Formula & Space group & System & Method & Remark & Electron affinity [eV] \\
\hline
(11-20)-oriented BaSrSbI surface & R3m & film 9.8 angstroms in thickness & hybrid DFT (HSE06) & - & 2.16 \\
(010)-oriented RbNa5As2 surface & Immm & film 8.9 angstroms in thickness & r2SCAN+D3(BJ) & - & 2.16 \\
ThOI2 & R3m & 2D sheet, 1 layer thick & rVV10 & - & 4.33 \\
(010)-oriented AgBi2S3Cl surface & P21/m & film 7.9 angstroms in thickness & HSE06@PBE & - & 4.03 \\
(100)-oriented Ga2AsSb surface & P21 & film 7.6 angstroms in thickness & DFT (r2SCAN) & - & 4.22 \\
(010)-oriented InGa4AsSb4 surface & Cm & film 6.5 angstroms in thickness & hybrid DFT (HSE06) & - & 4.42 \\
(110)-oriented β-Er2Si2O7 surface & - & film 5.3 angstroms in thickness & hybrid DFT (HSE06) & - & 2.19 \\
(11-20)-oriented LiAuH2 surface & R-3m & film 11.0 angstroms in thickness & hybrid DFT (HSE06) & doubtful: the k-points may have missed a band edge, or a crossing of bands & 3.61 \\
(11-20)-oriented Ca2LaBiO6 surface & R-3 & film 12.0 angstroms in thickness & DFT-PBEsol & - & 3.96 \\
LiLuF4 & I41/a & (001) surface, 10.5 Å film & DFT (r2SCAN) & - & 1.60 \\
CaBiBS4 & C2/m & 2D sheet, number of layers: 2 & r2SCAN+D3(BJ) & - & 3.82 \\
(010)-oriented SrH2PbO2Br2 surface & Cm & film 6.0 angstroms in thickness & DFT-PBEsol & - & 2.28 \\
YMoN3 & Pmc21 & (010) surface, 11.8 Å film & r2SCAN+D3(BJ) & - & 3.75 \\
(010)-oriented Al5P2As2Sb surface & Cm & film 8.0 angstroms in thickness & DFT-PBEsol & - & 4.37 \\
AgAlO2 & Pna21 & (100) surface, 8.0 Å film & DFT (r2SCAN) & - & 4.36 \\
SiAs & - & sheet & DFT (LDA) & - & 3.80 \\